First-principles data

HSE06 gives Ir substituting for Si in alpha-quartz SiO2 (No. 154) a shortest Ir–O separation, defect charge -1 of 1.94 Å, a distance of the Ir atom from the lattice site, charge -1 of 0.01 Å, a shortest Ir–O separation, defect charge -2 of 1.98 Å, a distance of the Ir atom from the lattice site, charge -2 of 0.11 Å, a shortest Ir–O separation, defect charge -3 of 1.89 Å and a distance of the Ir atom from the lattice site, charge -3 of 0.82 Å. HSE06 (partly with r²SCAN force constants) + T-matrix and Boltzmann transport gives Cr on In's site in ZnInGaO4 (R3m) (ordered model, neutral, 3 unpaired electrons, averaged over directions) (remark: the same calculation in r2SCAN missed its lab check; leaves out scattering by the defect's spin or reorientation; the real, disordered material conducts heat much less well) a n_defect for a 10% reduction in κ_L at 300 K of 1.9e+20 cm^-3.